crystal, symmetry, system, functional, remark, total energy with respect to the C2/m configuration with 53% unlike-atom pairs [meV per atom]
monoclinic ordered TiS₀.₈Se₁.₂, Cm, "Cm ordering, 50% unlike pairs", vdW-DF-C09, doubtful: it includes the strain energy of another functional's geometry, 1.670